First-principles data

Q: What does PBEsol give for a Rh$_{Si}$ center in CaF2-type cobalt disilicide (1 out of 16)?
A: The substitution energy is 0.86 eV.

Q: What does revM11 give for HgZn$_{2}$S$_{2}$Se (#160)?
A: The calculated widest gap near the Fermi level is 5.563 eV and the calculated gap between filled and empty levels is 5.563 eV.

Task: estimate the PET-OMat-S (machine-learned potential) result for Sr$_{2}$Ni$_{6}$Sn (#12).
Answer: elastic Debye temperature 253.8 K

Task: estimate the TM result for a (010) slab of LaTaN$_{2}$O (#57) (5.6 Å thick) (remark: doubtful: it includes the strain energy of another functional's geometry).
Answer: surface energy 1.50 J/m2

Task: estimate the PBEsol result for a neutral Ru vacancy in Y3Ru2Ni (P4/mmm) (24-atom cell).
Answer: density of states within about 0.4 eV of the Fermi level 0.509 states/eV per atom

Q: What does r²SCAN give for a (010) slab of GaAlBAs$_{3}$ (#8) (5.6 Å thick)?
A: The ionization energy is 5.37 eV.

Task: estimate the PBEsol result for KGeTe$_{3}$ (#2) (remark: doubtful).
Answer: hole mass (harmonic mean over directions) 0.743 m_e

Task: estimate the LDA result for a neutral Vac$_{S}$ center (site 2 of 5) in Hf$_{2}$Zr$_{2}$S$_{5}$Te$_{3}$ (#1) (vs. pure elements, 24 atoms/cell) (remark: doubtful: it includes the strain energy of another functional's geometry).
Answer: formation energy 3.88 eV

Task: estimate the r²SCAN result for Cs$_{4}$Mg$_{2}$Pb$_{2}$As$_{3}$P (#42).
Answer: volume 34.6 Å³/atom

Task: estimate the r²SCAN+D3(BJ) result for As substituting for S (site 2 of 2) in ScBi3S6 (R-3) (1 in 24).
Answer: calculated widest gap near the Fermi level 1.089 eV and calculated gap between filled and empty levels 0.629 eV

Q: What does r²SCAN give for an Al$_{Zn}$ center (3-fold site) in Ca$_{3}$RhZn$_{3}$ (#2) (1 out of 12)?
A: The lattice constant a is 4.172 Å, the lattice constant b is 5.829 Å, the lattice constant c is 14.65 Å, the mean distance from the doped site to its 3 nearest neighbours is 2.454 Å and the change in volume per atom is 0.239 %.

Task: estimate the PBEsol result for a (11$\bar{2}$0) slab of Co$_{2}$AgAl (#187) (4.0 Å thick).
Answer: surface energy 1.81 J/m2